tetragonal AlInP2(100) [zincblende (110)]/cubic GaAs(110) junction by r²SCAN+rVV10 with HSE06 band edges -> valence offset (film less substrate) -0.710 eV, conduction offset (film less substrate) 0.171 eV [expt.: the interface of GaAs with In0.5Al0.5P: valence band offset = 0.62 eV (GaAs's edge is the higher), conduction band offset = 0.31 eV (In0.5Al0.5P's edge is the higher)]
cubic RuSi(110)/monoclinic SrAl4O7(001) junction by r²SCAN+rVV10 with HSE06 band edges -> valence offset (film less substrate) 3.50 eV, conduction offset (film less substrate) -1.40 eV
TiO2(110) [P42/mnm]/orthorhombic PtO2(010) junction by r²SCAN+rVV10 with HSE06 band edges -> valence offset (film less substrate) -0.694 eV, conduction offset (film less substrate) 0.567 eV
rhombohedral Fe2O3(10-11)/tetragonal SnO2(100) junction by r²SCAN+rVV10 with HSE06 band edges -> valence offset (film less substrate) 1.57 eV, conduction offset (film less substrate) 2.16 eV
cubic Cu3TaS4(110)/cubic ZnS(110) junction by r²SCAN+rVV10 with HSE06 band edges -> valence offset (film less substrate) 0.875 eV, conduction offset (film less substrate) 0.318 eV
rhombohedral Ge4As2Te7(0001)/rhombohedral SbI3(0001) junction by r²SCAN+rVV10 with HSE06 band edges -> valence offset (film less substrate) 1.66 eV, conduction offset (film less substrate) -0.361 eV
cubic PbS(100)/cubic SrS(100) junction, coincidence cell 2 by r²SCAN+rVV10 with HSE06 band edges -> valence offset (film less substrate) 1.26 eV, conduction offset (film less substrate) -1.71 eV
tetragonal ZrO2(001)/PuBr3-type DyCl3(001) junction by r²SCAN+rVV10 with HSE06 band edges (remark: 4f levels left out) -> valence offset (film less substrate) -0.657 eV, conduction offset (film less substrate) 0.251 eV